Simulation summary

[r²SCAN on r²SCAN+rVV10 geometries] isolated slab with 6 metal-atom layers built from bulk P21/c ZrO₂ in the (001) orientation, 2×1 in-plane supercell, bare slab, 1 Ba replacing Zr plus 1 O vacancy in a 54 Å² cell, dopants in the topmost cation layer (remark: not checked against measurements): solution energy (taking up rock-salt BaO and giving off monoclinic ZrO2) = -1.452 eV per Ba, change on doping in the vacuum-level step (face near the dopants minus far face) = -2.25 eV